r2SCAN predicts that tetragonal Ba2MgPd3As4 in P-4m2 has an orbital-resolved DOS at E_F for Ba 5d (eV⁻¹ per Ba atom) of 0.19, an orbital-resolved DOS at E_F for Pd 4d (eV⁻¹ per Pd atom) of 0.33, an orbital-resolved DOS at E_F for As 4s (eV⁻¹ per As atom) of 0.019 and an orbital-resolved DOS at E_F for As 4p (eV⁻¹ per As atom) of 0.42.
r²SCAN+rVV10 predicts that monoclinic BaNiGa in C2/m has an orbital-resolved DOS at E_F for Ba 5d (eV⁻¹ per Ba atom) of 0.40, an orbital-resolved DOS at E_F for Ni 3d (eV⁻¹ per Ni atom) of 0.40, an orbital-resolved DOS at E_F for Ga 4s (eV⁻¹ per Ga atom) of 0.021 and an orbital-resolved DOS at E_F for Ga 4p (eV⁻¹ per Ga atom) of 0.41.
r2SCAN gives tetragonal Ta2MnPd9 in P4/mmm an orbital-resolved DOS at E_F for Ta 5d (eV⁻¹ per Ta atom) of 0.63, an orbital-resolved DOS at E_F for Mn 3d (eV⁻¹ per Mn atom) of 0.017 and an orbital-resolved DOS at E_F for Pd 4d (eV⁻¹ per Pd atom) of 0.069.
r2SCAN predicts that cubic ZrPd7 in Fm-3m has an orbital-resolved DOS at E_F for Zr 4d (eV⁻¹ per Zr atom) of 0.37 and an orbital-resolved DOS at E_F for Pd 4d (eV⁻¹ per Pd atom) of 0.54.
r2SCAN gives tetragonal MgV2Pd9 in P4/mmm an orbital-resolved DOS at E_F for V 3d (eV⁻¹ per V atom) of 1.62 and an orbital-resolved DOS at E_F for Pd 4d (eV⁻¹ per Pd atom) of 0.59.
r²SCAN+rVV10 gives Pr3TiSb5 in P63/mcm an orbital-resolved DOS at E_F for Pr 5d (eV⁻¹ per Pr atom) of 0.26, an orbital-resolved DOS at E_F for Ti 3d (eV⁻¹ per Ti atom) of 0.62, an orbital-resolved DOS at E_F for Sb 5s (eV⁻¹ per Sb atom) of 0.010 and an orbital-resolved DOS at E_F for Sb 5p (eV⁻¹ per Sb atom) of 0.32.
r2SCAN predicts that Ba3ScSb2O9 in P-3m1 has an orbital-resolved DOS at E_F for Ba 5d (eV⁻¹ per Ba atom) of 0.001, an orbital-resolved DOS at E_F for Sc 3d (eV⁻¹ per Sc atom) of 0.15, an orbital-resolved DOS at E_F for Sb 5s (eV⁻¹ per Sb atom) of 0.30, an orbital-resolved DOS at E_F for Sb 5p (eV⁻¹ per Sb atom) of 0.057 and an orbital-resolved DOS at E_F for O 2p (eV⁻¹ per O atom) of 0.066.
r2SCAN gives tetragonal Pt5ZnP in P4/mmm an orbital-resolved DOS at E_F for Pt 5d (eV⁻¹ per Pt atom) of 0.45, an orbital-resolved DOS at E_F for Zn 3d (eV⁻¹ per Zn atom) of 0.006 and an orbital-resolved DOS at E_F for P 3p (eV⁻¹ per P atom) of 0.13.
r²SCAN+rVV10 gives orthorhombic La4Bi2PS in Imma an orbital-resolved DOS at E_F for La 5d (eV⁻¹ per La atom) of 0.52, an orbital-resolved DOS at E_F for La 4f (eV⁻¹ per La atom) of 0.079, an orbital-resolved DOS at E_F for Bi 6s (eV⁻¹ per Bi atom) of 0.001, an orbital-resolved DOS at E_F for Bi 6p (eV⁻¹ per Bi atom) of 0.11, an orbital-resolved DOS at E_F for P 3p (eV⁻¹ per P atom) of 0.073 and an orbital-resolved DOS at E_F for S 3p (eV⁻¹ per S atom) of 0.040.
r2SCAN predicts that orthorhombic NiCu in Pnma has an orbital-resolved DOS at E_F for Ni 3d (eV⁻¹ per Ni atom) of 1.20 and an orbital-resolved DOS at E_F for Cu 3d (eV⁻¹ per Cu atom) of 0.16.
r2SCAN gives tetragonal Y2Ni4ZnSn3 in P-4m2 an orbital-resolved DOS at E_F for Y 4d (eV⁻¹ per Y atom) of 0.82, an orbital-resolved DOS at E_F for Ni 3d (eV⁻¹ per Ni atom) of 0.65, an orbital-resolved DOS at E_F for Zn 3d (eV⁻¹ per Zn atom) of 0.014, an orbital-resolved DOS at E_F for Sn 5s (eV⁻¹ per Sn atom) of 0.037 and an orbital-resolved DOS at E_F for Sn 5p (eV⁻¹ per Sn atom) of 0.41.
r2SCAN gives orthorhombic YbIrSb in Pnma an orbital-resolved DOS at E_F for Yb 5d (eV⁻¹ per Yb atom) of 0.37, an orbital-resolved DOS at E_F for Yb 4f (eV⁻¹ per Yb atom) of 3.06, an orbital-resolved DOS at E_F for Ir 5d (eV⁻¹ per Ir atom) of 0.52, an orbital-resolved DOS at E_F for Sb 5s (eV⁻¹ per Sb atom) of 0.032 and an orbital-resolved DOS at E_F for Sb 5p (eV⁻¹ per Sb atom) of 0.33.
r2SCAN gives TaNbGaB in P-3m1 an orbital-resolved DOS at E_F for Ta 5d (eV⁻¹ per Ta atom) of 0.36, an orbital-resolved DOS at E_F for Nb 4d (eV⁻¹ per Nb atom) of 0.38, an orbital-resolved DOS at E_F for Ga 4s (eV⁻¹ per Ga atom) of 0.006, an orbital-resolved DOS at E_F for Ga 4p (eV⁻¹ per Ga atom) of 0.11 and an orbital-resolved DOS at E_F for B 2p (eV⁻¹ per B atom) of 0.022.
r2SCAN gives Y2Pd3GaSi4 in P-4m2 an orbital-resolved DOS at E_F for Y 4d (eV⁻¹ per Y atom) of 0.43, an orbital-resolved DOS at E_F for Pd 4d (eV⁻¹ per Pd atom) of 0.15, an orbital-resolved DOS at E_F for Ga 4s (eV⁻¹ per Ga atom) of 0.033, an orbital-resolved DOS at E_F for Ga 4p (eV⁻¹ per Ga atom) of 0.13 and an orbital-resolved DOS at E_F for Si 3p (eV⁻¹ per Si atom) of 0.26.
r2SCAN gives tetragonal Ti4FeSi in P4/mcc an orbital-resolved DOS at E_F for Ti 3d (eV⁻¹ per Ti atom) of 0.75, an orbital-resolved DOS at E_F for Fe 3d (eV⁻¹ per Fe atom) of 0.46 and an orbital-resolved DOS at E_F for Si 3p (eV⁻¹ per Si atom) of 0.095.
r2SCAN predicts that tetragonal GdCuGa3 in I4mm has an orbital-resolved DOS at E_F for Gd 5d (eV⁻¹ per Gd atom) of 0.45, an orbital-resolved DOS at E_F for Gd 4f (eV⁻¹ per Gd atom) of 0.041, an orbital-resolved DOS at E_F for Cu 3d (eV⁻¹ per Cu atom) of 0.069, an orbital-resolved DOS at E_F for Ga 4s (eV⁻¹ per Ga atom) of 0.026 and an orbital-resolved DOS at E_F for Ga 4p (eV⁻¹ per Ga atom) of 0.19.
r2SCAN predicts that hexagonal Zr6InBi2 in P-62m has an orbital-resolved DOS at E_F for Zr 4d (eV⁻¹ per Zr atom) of 0.45, an orbital-resolved DOS at E_F for In 5s (eV⁻¹ per In atom) of 0.008, an orbital-resolved DOS at E_F for In 5p (eV⁻¹ per In atom) of 0.064, an orbital-resolved DOS at E_F for Bi 6s (eV⁻¹ per Bi atom) of 0.002 and an orbital-resolved DOS at E_F for Bi 6p (eV⁻¹ per Bi atom) of 0.074.
r2SCAN gives FeCuSb6 in C2/m an orbital-resolved DOS at E_F for Fe 3d (eV⁻¹ per Fe atom) of 0.68, an orbital-resolved DOS at E_F for Cu 3d (eV⁻¹ per Cu atom) of 0.19, an orbital-resolved DOS at E_F for Sb 5s (eV⁻¹ per Sb atom) of 0.040 and an orbital-resolved DOS at E_F for Sb 5p (eV⁻¹ per Sb atom) of 0.25.
r2SCAN gives orthorhombic CaPd4Zn2 in Fmmm an orbital-resolved DOS at E_F for Ca 3d (eV⁻¹ per Ca atom) of 0.19, an orbital-resolved DOS at E_F for Pd 4d (eV⁻¹ per Pd atom) of 0.19 and an orbital-resolved DOS at E_F for Zn 3d (eV⁻¹ per Zn atom) of 0.007.
r2SCAN predicts that gamma2-AuZn3 has an orbital-resolved DOS at E_F for Au 5d (eV⁻¹ per Au atom) of 0.046 and an orbital-resolved DOS at E_F for Zn 3d (eV⁻¹ per Zn atom) of 0.005.
r2SCAN predicts that tetragonal Mg2InSn in P4/mmm has an orbital-resolved DOS at E_F for In 5s (eV⁻¹ per In atom) of 0.14, an orbital-resolved DOS at E_F for In 5p (eV⁻¹ per In atom) of 0.37, an orbital-resolved DOS at E_F for Sn 5s (eV⁻¹ per Sn atom) of 0.069 and an orbital-resolved DOS at E_F for Sn 5p (eV⁻¹ per Sn atom) of 0.44.
r2SCAN gives cubic MgSi23 in Pm-3n an orbital-resolved DOS at E_F for Si 3p (eV⁻¹ per Si atom) of 0.042.
r2SCAN gives tetragonal Au5Zn3 in P4/mmm an orbital-resolved DOS at E_F for Au 5d (eV⁻¹ per Au atom) of 0.057 and an orbital-resolved DOS at E_F for Zn 3d (eV⁻¹ per Zn atom) of 0.006.
r2SCAN predicts that orthorhombic CrFeB in Ima2 has an orbital-resolved DOS at E_F for Cr 3d (eV⁻¹ per Cr atom) of 0.45, an orbital-resolved DOS at E_F for Fe 3d (eV⁻¹ per Fe atom) of 0.50 and an orbital-resolved DOS at E_F for B 2p (eV⁻¹ per B atom) of 0.091.
r2SCAN predicts that monoclinic Tl3ScCr2Se6 in C2/m has an orbital-resolved DOS at E_F for Tl 6s (eV⁻¹ per Tl atom) of 0.009, an orbital-resolved DOS at E_F for Tl 6p (eV⁻¹ per Tl atom) of 0.034, an orbital-resolved DOS at E_F for Sc 3d (eV⁻¹ per Sc atom) of 0.008, an orbital-resolved DOS at E_F for Cr 3d (eV⁻¹ per Cr atom) of 0.070 and an orbital-resolved DOS at E_F for Se 4p (eV⁻¹ per Se atom) of 0.026.
r2SCAN predicts that orthorhombic Ba2CuGa3 in Pmm2 has an orbital-resolved DOS at E_F for Ba 5d (eV⁻¹ per Ba atom) of 0.45, an orbital-resolved DOS at E_F for Cu 3d (eV⁻¹ per Cu atom) of 0.090, an orbital-resolved DOS at E_F for Ga 4s (eV⁻¹ per Ga atom) of 0.032 and an orbital-resolved DOS at E_F for Ga 4p (eV⁻¹ per Ga atom) of 0.56.
r2SCAN predicts that cubic Sc2RhCu in Fm-3m has an orbital-resolved DOS at E_F for Sc 3d (eV⁻¹ per Sc atom) of 0.63, an orbital-resolved DOS at E_F for Rh 4d (eV⁻¹ per Rh atom) of 0.33 and an orbital-resolved DOS at E_F for Cu 3d (eV⁻¹ per Cu atom) of 0.12.
r2SCAN predicts that monoclinic Ca3NiCu in P21/m has an orbital-resolved DOS at E_F for Ca 3d (eV⁻¹ per Ca atom) of 0.42, an orbital-resolved DOS at E_F for Ni 3d (eV⁻¹ per Ni atom) of 0.54 and an orbital-resolved DOS at E_F for Cu 3d (eV⁻¹ per Cu atom) of 0.038.
r2SCAN gives orthorhombic Y6Ru2Ga in Immm an orbital-resolved DOS at E_F for Y 4d (eV⁻¹ per Y atom) of 0.85, an orbital-resolved DOS at E_F for Ru 4d (eV⁻¹ per Ru atom) of 0.60, an orbital-resolved DOS at E_F for Ga 4s (eV⁻¹ per Ga atom) of 0.037 and an orbital-resolved DOS at E_F for Ga 4p (eV⁻¹ per Ga atom) of 0.41.
r2SCAN gives Hf2Nb2Ru in I4/mmm an orbital-resolved DOS at E_F for Hf 5d (eV⁻¹ per Hf atom) of 0.78, an orbital-resolved DOS at E_F for Nb 4d (eV⁻¹ per Nb atom) of 1.11 and an orbital-resolved DOS at E_F for Ru 4d (eV⁻¹ per Ru atom) of 0.36.
r2SCAN gives Ca3InH2 in Cmcm an orbital-resolved DOS at E_F for Ca 3d (eV⁻¹ per Ca atom) of 0.30, an orbital-resolved DOS at E_F for In 5s (eV⁻¹ per In atom) of 0.009, an orbital-resolved DOS at E_F for In 5p (eV⁻¹ per In atom) of 1.21 and an orbital-resolved DOS at E_F for H 1s (eV⁻¹ per H atom) of 0.014.
r2SCAN gives tetragonal Y4Mg3Fe in P4/mmm an orbital-resolved DOS at E_F for Y 4d (eV⁻¹ per Y atom) of 1.20 and an orbital-resolved DOS at E_F for Fe 3d (eV⁻¹ per Fe atom) of 1.60.